[hybrid DFT (HSE06)] substitutional Al on the Si site at the TiSi(001)/Si(111) interface, 1.95 × 10¹⁴ atoms per square centimeter (remark: a nearly equal site gives another shift; the contact is strongly strained; an idealized interface; the same calculation in r2SCAN failed its lab check): energy relative to the main interface site (in place of Si, in the interior of Si) = 1.12 eV, energy relative to the main interface site (in place of Si, in the third atomic layer of Si) = 0.57 eV, energy relative to the main interface site (in place of Si, in the second atomic layer of Si) = 0.00 eV, energy relative to the main interface site (in place of Si, in the second atomic layer of TiSi) = 0.08 eV, energy relative to the main interface site (in place of Si, in the interior of TiSi) = 0.58 eV
[r2SCAN+rVV10] Im-3m K(110) on Immm Nb3B4(001): work of separation = 0.82 J/m², shortest distance across = 3.48 Å, contact potential = -1.65 eV